Simulation summary

When BaNb2V2O11 (R-3m, no. 166) is calculated with r²SCAN, the bulk modulus is 92 GPa.

We ran r2SCAN+rVV10 on K4ZnAs2 (R-3m) and found that its bulk modulus is 18 GPa.

We ran r2SCAN+rVV10 on SrPd2Zn2 (I4/mmm) and found that its bulk modulus is 83 GPa.

We ran r2SCAN+rVV10 on Bi6MoO12 (R-3) and found that its bulk modulus is 84 GPa.